At the r2SCAN level, CoPtSn4 (No. 123) shows a magnetization M of 0.00 μB/atom. According to r2SCAN, TaO(AsO4) (No. 85) has a calculated smallest direct band-gap energy E_g,dir of 4.42 eV. At the Meep, on r²SCAN level, ErScNb2Ru4 (P4/mmm) shows a 365 nm extinction ratio as a wire-grid polarizer of 45.1 dB and a wire-grid polarizer transmittance at 365 nm of 61 %. At the r²SCAN+rVV10 level, CsScP2Se6 (No. 8) shows a volumetric mass density of 3.58 g/cm^3 and a cohesive energy E_c of 3.66 eV atom⁻¹. According to r²SCAN+rVV10, IrCuSb (No. 194) has an average volume per atom of 15.7 A^3/atom. According to r2SCAN, Cd2Si3Se6S2 (P2) has a modulus of elasticity in shear of 17 GPa and a modulus of elasticity of 43 GPa. According to r2SCAN, HoCoSi (Pnma) has an E_form of -0.70 eV atom⁻¹. According to r2SCAN, B2AsP (No. 122) has a κ_lat along the a axis at 300 K from the phonon Boltzmann equation in r2SCAN of 262.92 W/m·K, a b-axis lattice thermal conductivity at 300 K from the Boltzmann transport equation with r2SCAN of 262.92 W/m·K, a κ_L along c at 300 K (r2SCAN-BTE) of 263.17 W/m·K, a cutoff MFP giving half of the total lattice thermal conductivity at 300 K by the BTE with the r2SCAN meta-GGA of 748.6 nm, an isotopically pure average lattice thermal conductivity at 300 K (r2SCAN, BTE) of 274.21 W/m·K and a 4-phonon to total scattering rate ratio for heat-carrying modes (phonon BTE, r2SCAN, 300 K) of 3.4 %. According to r2SCAN, LiNiF3 (No. 167) has an average volume per atom of 10.3 A^3/atom. According to r²SCAN+rVV10, LaAlN2 (No. 122) has a magnetization M of 0.00 μB/atom. According to r2SCAN, Li2MgGe3 (No. 63) (wavelength: 633, thickness: 10) has a b* color value (+ yellow, − blue) of -5, a chroma √(a*² + b*²) of 6, an integrated solar absorptance A_sol of an optically flat surface of 54 %, a luminous transmittance in daylight (10 nm film) of 44 %, a hyperbolic window width ΔE of 0.10 eV and a polarization-dependent reflectance difference (633 nm) of 11 points. According to r²SCAN+rVV10, Cu2SeS (No. 160) has a Drude plasma frequency for E ∥ a of 4.32 eV, a b-axis plasma frequency of 4.32 eV, a ħω_p,c of 1.89 eV and a largest plasma energy ħω_p along any direction of 4.32 eV.